{"formula": "MnFeCo6", "sg": "P4/mmm", "case": "-2.4% uniaxial strain along [110]", "xc": "DFT (PBE)", "N(E) within ~0.2 eV of EF [states/eV per atom]": 1.430, "spin polarization near EF [%]": 37.65, "maximum atom-resolved spin moment [Bohr magnetons]": 2.134}
{"formula": "Cu2MgSiO4", "sg": "P-3m1", "xc": "r2SCAN meta-GGA", "remark": "doubtful", "N(E) within ~0.2 eV of EF [states/eV per atom]": 0.349}